compound, symmetry, functional, atomic volume [Å^3/atom]
tetragonal SnGeTe, "P4/nmm, No. 129", AM05, 26.1